DFT results

DFT-r2SCAN predicts that NbO(AsO$_{4}$) (P2$_{1}$2$_{1}$2$_{1}$) has a net magnetization of 0.0 μB per atom.
r2SCAN+rVV10 predicts that CdZnSiTe$_{4}$ (I$\bar{4}$) has a net magnetization of 0.0 μB per atom.